Simulation summary

NaScTe2 (R-3m, No. 166)
functional: PBEsol
frequency of the lowest Γ-point optical mode (negative values denote imaginary frequencies): 92.65 cm-1

FePdCu2 (I-4m2, No. 119)
functional: EAM (force field)
bulk modulus B0: 134 GPa

PbCa3O4 (Pm-3m, No. 221)
functional: WC
computed bandgap: 0.6 eV

NbCo2 (P63/mmc), +0.8% biaxial strain in the (0001) plane
functional: rVV10
computed bandgap: 0.0 eV
experiment: unstrained NbCo2 (MgCu2 type, Fd-3m): band gap 0 eV (a metal, no gap)